## Pd3V2S8 (P-3m1), holes
r2SCAN with spin–orbit coupling results
remark: The undoped crystal's own electrons and holes change the coefficient by 10 μV/K or more up to 10¹⁹ per cm³ at 900 K, and the second set's often at heavier doping and lower temperature too. Those values hang on the gap, and on giving electrons and holes the same relaxation time. r2SCAN usually makes a gap too narrow. HSE06 gives these bands a gap of 1.71 eV
thermoelectric power (TEP) at 300 K with doping of 1e+18 per cubic centimetre: 666 μV/K
thermoelectric power (TEP) at 300 K with doping of 1e+19 per cubic centimetre: 468 μV/K
thermoelectric power (TEP) at 300 K with doping of 1e+20 per cubic centimetre: 275 μV/K
thermoelectric power (TEP) at 300 K with doping of 1e+21 per cubic centimetre: 108 μV/K

## 6R-CaGe2 (R-3m), holes
r2SCAN with spin–orbit coupling results
remark: The undoped crystal's own electrons and holes change the coefficient by 10 μV/K or more up to 10²⁰ per cm³ at 300 K, up to 10²⁰ at 600 K and up to 10²⁰ at 900 K, and the second set's often at heavier doping and lower temperature too. Those values, of which some even have their sign reversed, hang on the overlap, and on giving electrons and holes the same relaxation time. r2SCAN can close a real gap. HSE06 gives these bands no gap
thermoelectric power (TEP) at 300 K with doping of 1e+18 per cubic centimetre: -45 μV/K
thermoelectric power (TEP) at 300 K with doping of 1e+19 per cubic centimetre: -45 μV/K
thermoelectric power (TEP) at 300 K with doping of 1e+20 per cubic centimetre: -40 μV/K
thermoelectric power (TEP) at 300 K with doping of 1e+21 per cubic centimetre: 11 μV/K

## Sr₃MgSb₂O₉ (P3̄m1, trigonal), positive charge carriers (holes)
r2SCAN with spin–orbit coupling results
thermoelectric power (TEP) at 300 K with doping of 1e+18 per cubic centimetre: 700 μV/K
thermoelectric power (TEP) at 300 K with doping of 1e+19 per cubic centimetre: 502 μV/K
thermoelectric power (TEP) at 300 K with doping of 1e+20 per cubic centimetre: 312 μV/K
thermoelectric power (TEP) at 300 K with doping of 1e+21 per cubic centimetre: 145 μV/K

## ReO3-type ScF₃, positive charge carriers (holes)
r2SCAN with spin–orbit coupling results
thermoelectric power (TEP) at 300 K with doping of 1e+18 per cubic centimetre: 823 μV/K
thermoelectric power (TEP) at 300 K with doping of 1e+19 per cubic centimetre: 624 μV/K
thermoelectric power (TEP) at 300 K with doping of 1e+20 per cubic centimetre: 427 μV/K
thermoelectric power (TEP) at 300 K with doping of 1e+21 per cubic centimetre: 232 μV/K

## Mg₂Sn₂As₃P (C2, monoclinic), CB electrons
r2SCAN with spin–orbit coupling results
thermoelectric power (TEP) at 300 K with doping of 1e+18 per cubic centimetre: -222 μV/K
thermoelectric power (TEP) at 300 K with doping of 1e+19 per cubic centimetre: -77 μV/K
thermoelectric power (TEP) at 300 K with doping of 1e+20 per cubic centimetre: -53 μV/K

## BaAg₂SnTeS₃ (P1, triclinic), positive charge carriers (holes)
r2SCAN with spin–orbit coupling results
remark: The undoped crystal's own electrons and holes change the coefficient by 10 μV/K or more up to 10¹⁸ per cm³ at 900 K, and the second set's often at heavier doping and lower temperature too. Those values hang on the gap, and on giving electrons and holes the same relaxation time. r2SCAN usually makes a gap too narrow. HSE06 gives these bands a gap of 1.31 eV
thermoelectric power (TEP) at 300 K with doping of 1e+18 per cubic centimetre: 406 μV/K
thermoelectric power (TEP) at 300 K with doping of 1e+19 per cubic centimetre: 215 μV/K
thermoelectric power (TEP) at 300 K with doping of 1e+20 per cubic centimetre: 71 μV/K

## MgZn₂N₂ (P3̄m1, trigonal), positive charge carriers (holes)
HSE06 with spin–orbit coupling results
thermoelectric power (TEP) at 300 K with doping of 1e+18 per cubic centimetre: 576 μV/K
thermoelectric power (TEP) at 300 K with doping of 1e+19 per cubic centimetre: 378 μV/K
thermoelectric power (TEP) at 300 K with doping of 1e+20 per cubic centimetre: 192 μV/K
thermoelectric power (TEP) at 300 K with doping of 1e+21 per cubic centimetre: 62 μV/K

## In₂P₂O₇ (P2₁/c, monoclinic), CB electrons
r2SCAN with spin–orbit coupling results
thermoelectric power (TEP) at 300 K with doping of 1e+18 per cubic centimetre: -558 μV/K
thermoelectric power (TEP) at 300 K with doping of 1e+19 per cubic centimetre: -361 μV/K
thermoelectric power (TEP) at 300 K with doping of 1e+20 per cubic centimetre: -175 μV/K
thermoelectric power (TEP) at 300 K with doping of 1e+21 per cubic centimetre: -54 μV/K

## SrZnTeO₅ (C2/c, monoclinic), CB electrons
HSE06 with spin–orbit coupling results
thermoelectric power (TEP) at 300 K with doping of 1e+18 per cubic centimetre: -366 μV/K
thermoelectric power (TEP) at 300 K with doping of 1e+19 per cubic centimetre: -179 μV/K
thermoelectric power (TEP) at 300 K with doping of 1e+20 per cubic centimetre: -53 μV/K

## anti-Ruddlesden-Popper Ca₄Sb₂O (I4/mmm, tetragonal), CB electrons
HSE06 with spin–orbit coupling results
thermoelectric power (TEP) at 300 K with doping of 1e+18 per cubic centimetre: -341 μV/K
thermoelectric power (TEP) at 300 K with doping of 1e+19 per cubic centimetre: -158 μV/K
thermoelectric power (TEP) at 300 K with doping of 1e+20 per cubic centimetre: -45 μV/K

## InSbS₃ (Pnma, orthorhombic), positive charge carriers (holes)
r2SCAN with spin–orbit coupling results
thermoelectric power (TEP) at 300 K with doping of 1e+18 per cubic centimetre: 688 μV/K
thermoelectric power (TEP) at 300 K with doping of 1e+19 per cubic centimetre: 490 μV/K
thermoelectric power (TEP) at 300 K with doping of 1e+20 per cubic centimetre: 295 μV/K
thermoelectric power (TEP) at 300 K with doping of 1e+21 per cubic centimetre: 118 μV/K

## BaCa(SO4)2 (P-3m1), electrons
r2SCAN with spin–orbit coupling results
thermoelectric power (TEP) at 300 K with doping of 1e+18 per cubic centimetre: -443 μV/K
thermoelectric power (TEP) at 300 K with doping of 1e+19 per cubic centimetre: -250 μV/K
thermoelectric power (TEP) at 300 K with doping of 1e+20 per cubic centimetre: -90 μV/K
thermoelectric power (TEP) at 300 K with doping of 1e+21 per cubic centimetre: -20 μV/K

## Ag₄Bi₃InS₈ (R3̄m, rhombohedral), positive charge carriers (holes)
HSE06 with spin–orbit coupling results
thermoelectric power (TEP) at 300 K with doping of 1e+18 per cubic centimetre: 91 μV/K
thermoelectric power (TEP) at 300 K with doping of 1e+19 per cubic centimetre: 266 μV/K
thermoelectric power (TEP) at 300 K with doping of 1e+20 per cubic centimetre: 134 μV/K
thermoelectric power (TEP) at 300 K with doping of 1e+21 per cubic centimetre: 76 μV/K

## LiGaRh₄O₈ (F4̄3m, cubic), CB electrons
r2SCAN with spin–orbit coupling results
remark: The undoped crystal's own electrons and holes change the coefficient by 10 μV/K or more up to 10¹⁸ per cm³ at 900 K, and the second set's often at heavier doping and lower temperature too. Those values hang on the gap, and on giving electrons and holes the same relaxation time. r2SCAN usually makes a gap too narrow. HSE06 gives these bands a gap of 2.67 eV
thermoelectric power (TEP) at 300 K with doping of 1e+18 per cubic centimetre: -515 μV/K
thermoelectric power (TEP) at 300 K with doping of 1e+19 per cubic centimetre: -319 μV/K
thermoelectric power (TEP) at 300 K with doping of 1e+20 per cubic centimetre: -140 μV/K
thermoelectric power (TEP) at 300 K with doping of 1e+21 per cubic centimetre: -38 μV/K

## Mg₂ScSbO₆ (R3, rhombohedral), CB electrons
r2SCAN with spin–orbit coupling results
thermoelectric power (TEP) at 300 K with doping of 1e+18 per cubic centimetre: -410 μV/K
thermoelectric power (TEP) at 300 K with doping of 1e+19 per cubic centimetre: -219 μV/K
thermoelectric power (TEP) at 300 K with doping of 1e+20 per cubic centimetre: -78 μV/K
thermoelectric power (TEP) at 300 K with doping of 1e+21 per cubic centimetre: -67 μV/K

## YBiO₃ (C2/m, monoclinic), CB electrons
HSE06 with spin–orbit coupling results
thermoelectric power (TEP) at 300 K with doping of 1e+18 per cubic centimetre: -540 μV/K
thermoelectric power (TEP) at 300 K with doping of 1e+19 per cubic centimetre: -343 μV/K
thermoelectric power (TEP) at 300 K with doping of 1e+20 per cubic centimetre: -160 μV/K
thermoelectric power (TEP) at 300 K with doping of 1e+21 per cubic centimetre: -47 μV/K

## InVO₄-V, CB electrons
r2SCAN with spin–orbit coupling results
thermoelectric power (TEP) at 300 K with doping of 1e+18 per cubic centimetre: -657 μV/K
thermoelectric power (TEP) at 300 K with doping of 1e+19 per cubic centimetre: -459 μV/K
thermoelectric power (TEP) at 300 K with doping of 1e+20 per cubic centimetre: -263 μV/K
thermoelectric power (TEP) at 300 K with doping of 1e+21 per cubic centimetre: -95 μV/K

## TlPt₂Se₃ (P3̄m1, trigonal), CB electrons
HSE06 with spin–orbit coupling results
thermoelectric power (TEP) at 300 K with doping of 1e+18 per cubic centimetre: -548 μV/K
thermoelectric power (TEP) at 300 K with doping of 1e+19 per cubic centimetre: -352 μV/K
thermoelectric power (TEP) at 300 K with doping of 1e+20 per cubic centimetre: -173 μV/K
thermoelectric power (TEP) at 300 K with doping of 1e+21 per cubic centimetre: -59 μV/K

## ErAgS₂ (I4₁md, tetragonal), CB electrons
r2SCAN with spin–orbit coupling results
thermoelectric power (TEP) at 300 K with doping of 1e+18 per cubic centimetre: -332 μV/K
thermoelectric power (TEP) at 300 K with doping of 1e+19 per cubic centimetre: -151 μV/K
thermoelectric power (TEP) at 300 K with doping of 1e+20 per cubic centimetre: -41 μV/K
thermoelectric power (TEP) at 300 K with doping of 1e+21 per cubic centimetre: -53 μV/K

## Sr₂ZrO₄ (Pbam, orthorhombic), positive charge carriers (holes)
HSE06 with spin–orbit coupling results
thermoelectric power (TEP) at 300 K with doping of 1e+18 per cubic centimetre: 658 μV/K
thermoelectric power (TEP) at 300 K with doping of 1e+19 per cubic centimetre: 461 μV/K
thermoelectric power (TEP) at 300 K with doping of 1e+20 per cubic centimetre: 272 μV/K
thermoelectric power (TEP) at 300 K with doping of 1e+21 per cubic centimetre: 111 μV/K

## Zn₃Te₂Se (Cc, monoclinic), CB electrons
r2SCAN with spin–orbit coupling results
thermoelectric power (TEP) at 300 K with doping of 1e+18 per cubic centimetre: -224 μV/K
thermoelectric power (TEP) at 300 K with doping of 1e+19 per cubic centimetre: -77 μV/K
thermoelectric power (TEP) at 300 K with doping of 1e+20 per cubic centimetre: -23 μV/K

## SrGe₂O₅ (P1̄, triclinic), CB electrons
r2SCAN with spin–orbit coupling results
thermoelectric power (TEP) at 300 K with doping of 1e+18 per cubic centimetre: -358 μV/K
thermoelectric power (TEP) at 300 K with doping of 1e+19 per cubic centimetre: -173 μV/K
thermoelectric power (TEP) at 300 K with doping of 1e+20 per cubic centimetre: -50 μV/K

## Cu₂ZnSiSe₂S₂ (C2, monoclinic), CB electrons
r2SCAN with spin–orbit coupling results
thermoelectric power (TEP) at 300 K with doping of 1e+18 per cubic centimetre: -282 μV/K
thermoelectric power (TEP) at 300 K with doping of 1e+19 per cubic centimetre: -114 μV/K
thermoelectric power (TEP) at 300 K with doping of 1e+20 per cubic centimetre: -43 μV/K

## SrAg₂O₂ (I4₁/amd, tetragonal), positive charge carriers (holes)
HSE06 with spin–orbit coupling results
thermoelectric power (TEP) at 300 K with doping of 1e+18 per cubic centimetre: 600 μV/K
thermoelectric power (TEP) at 300 K with doping of 1e+19 per cubic centimetre: 402 μV/K
thermoelectric power (TEP) at 300 K with doping of 1e+20 per cubic centimetre: 215 μV/K
thermoelectric power (TEP) at 300 K with doping of 1e+21 per cubic centimetre: 75 μV/K

## La₂N₂S (C2/c, monoclinic), CB electrons
r2SCAN with spin–orbit coupling results
remark: The undoped crystal's own electrons and holes change the coefficient by 10 μV/K or more up to 10¹⁹ per cm³ at 900 K, and the second set's often at heavier doping and lower temperature too. Those values hang on the gap, and on giving electrons and holes the same relaxation time. r2SCAN usually makes a gap too narrow. HSE06 gives these bands a gap of 1.26 eV
thermoelectric power (TEP) at 300 K with doping of 1e+18 per cubic centimetre: -490 μV/K
thermoelectric power (TEP) at 300 K with doping of 1e+19 per cubic centimetre: -308 μV/K
thermoelectric power (TEP) at 300 K with doping of 1e+20 per cubic centimetre: -188 μV/K
thermoelectric power (TEP) at 300 K with doping of 1e+21 per cubic centimetre: -89 μV/K

## YInO₃ (R3̄c, rhombohedral), CB electrons
HSE06 with spin–orbit coupling results
thermoelectric power (TEP) at 300 K with doping of 1e+18 per cubic centimetre: -382 μV/K
thermoelectric power (TEP) at 300 K with doping of 1e+19 per cubic centimetre: -193 μV/K
thermoelectric power (TEP) at 300 K with doping of 1e+20 per cubic centimetre: -58 μV/K

## hambergite (Be₂(BO₃)(OH)), positive charge carriers (holes)
HSE06 with spin–orbit coupling results
thermoelectric power (TEP) at 300 K with doping of 1e+18 per cubic centimetre: 638 μV/K
thermoelectric power (TEP) at 300 K with doping of 1e+19 per cubic centimetre: 440 μV/K
thermoelectric power (TEP) at 300 K with doping of 1e+20 per cubic centimetre: 246 μV/K
thermoelectric power (TEP) at 300 K with doping of 1e+21 per cubic centimetre: 73 μV/K

## Mg₂ScO₂(BO₃) (Pbam, orthorhombic), CB electrons
HSE06 with spin–orbit coupling results
thermoelectric power (TEP) at 300 K with doping of 1e+18 per cubic centimetre: -620 μV/K
thermoelectric power (TEP) at 300 K with doping of 1e+19 per cubic centimetre: -422 μV/K
thermoelectric power (TEP) at 300 K with doping of 1e+20 per cubic centimetre: -234 μV/K
thermoelectric power (TEP) at 300 K with doping of 1e+21 per cubic centimetre: -83 μV/K

## ZnGa₂Te₃Se (P1, triclinic), CB electrons
r2SCAN with spin–orbit coupling results
thermoelectric power (TEP) at 300 K with doping of 1e+18 per cubic centimetre: -312 μV/K
thermoelectric power (TEP) at 300 K with doping of 1e+19 per cubic centimetre: -135 μV/K
thermoelectric power (TEP) at 300 K with doping of 1e+20 per cubic centimetre: -67 μV/K
thermoelectric power (TEP) at 300 K with doping of 1e+21 per cubic centimetre: -37 μV/K

## K₂Zn(H₂P₂O₇)₂·2H₂O (P1̄, triclinic), CB electrons
HSE06 with spin–orbit coupling results
thermoelectric power (TEP) at 300 K with doping of 1e+18 per cubic centimetre: -407 μV/K
thermoelectric power (TEP) at 300 K with doping of 1e+19 per cubic centimetre: -216 μV/K
thermoelectric power (TEP) at 300 K with doping of 1e+20 per cubic centimetre: -70 μV/K

## Ba5SrS6 (C2/m), electrons
HSE06 with spin–orbit coupling results
thermoelectric power (TEP) at 300 K with doping of 1e+18 per cubic centimetre: -501 μV/K
thermoelectric power (TEP) at 300 K with doping of 1e+19 per cubic centimetre: -305 μV/K
thermoelectric power (TEP) at 300 K with doping of 1e+20 per cubic centimetre: -129 μV/K
thermoelectric power (TEP) at 300 K with doping of 1e+21 per cubic centimetre: -29 μV/K

## KAg₂PS₄ (I4̄2m, tetragonal), CB electrons
HSE06 with spin–orbit coupling results
thermoelectric power (TEP) at 300 K with doping of 1e+18 per cubic centimetre: -322 μV/K
thermoelectric power (TEP) at 300 K with doping of 1e+19 per cubic centimetre: -143 μV/K
thermoelectric power (TEP) at 300 K with doping of 1e+20 per cubic centimetre: -38 μV/K